As6Ga5In (space group P3m1), -3% uniaxial strain along [0001], other dimensions held by DFT-PBEsol (remark: without LO-TO splitting) => highest Γ-point phonon frequency 280 cm^-1